| compound | space group | system | method | total spin magnetic moment of the cell [Bohr magnetons] | max. atomic spin moment m$_{s}$ [Bohr magnetons] |
|---|---|---|---|---|---|
| CrMnF$_{5}$ | C2/c | Mn-site Ga, 1 out of 4 | HLE17 | 27.98 | 4.697 |